We ran PBE0@PBE on AlBN2 (P3m1) (at 16 GPa) and found that its theoretical smallest direct gap is 7.690 eV.
When B4 magnesium oxide (at 4.5 GPa) is calculated with PBEsol+D3, the hole mass (harmonic mean over directions) is 0.848 m_e.